DFT results

MgTlSb (magnesium thallium antimonide) in P4/nmm, #129 | r²SCAN+rVV10 | formation energy: -0.29 eV atom⁻¹
NH4GaF4 in I-4c2 | HSE06 | calculated band gap: 8.07 eV
DyTl2In2 intermetallic in Cmmm, #65 | r2SCAN (remark: 4f moments left out) | magnetization M: 0.00 μB/atom
EuTh2B6C3 in R-3m | r2SCAN (remark: the magnetic order is undecided) | highest magnetic moment on any atom: 6.55 μB | magnetization: 0.00 T | magnitude of the spin polarisation P at the Fermi energy: 0.0 % | E(lowest non-FM order) − E(FM): -3 meV per magnetic atom
PbBiScSe4 (lead bismuth scandium selenide) in P2/m, #10 | r²SCAN+rVV10 | minimum optical vibrational frequency: 24 cm-1 | wavenumber of the highest vibrational mode at the Brillouin zone center with TO–LO splitting: 247 cm-1
Pt3CuAs8 (platinum copper arsenide) in R-3, #148 | r²SCAN, from the optical spectrum | intraband plasma frequency: 2.92 eV
K2Ti2Sn2O7 (potassium titanium tin oxide) in P-3m1, #164 | r²SCAN+rVV10 | magnetization M: 0.00 μB/atom
ZrBeZn in P63mc | r2SCAN | intrinsic resistivity at 300 K: 33.5 μΩ·cm
RbSeO2F in Cmc21, #36 | r2SCAN | calculated band gap: 3.29 eV
Sn3Bi2Sb6 (tin bismuth antimonide) in R-3m, #166 | r²SCAN+rVV10 | volume per atom: 30.7 Å³ per atom
YBiO2Cl2 in P21/m, #11 | r²SCAN+D4 | ρ_calc: 6.04 g/cm^3 | formation energy ΔEcp relative to the most competing phases: -6 meV/atom
CaRu2As2 in I4/mmm | PBEsol | ω_log: 15.9 meV | λ × mean-squared phonon energy: 96 meV²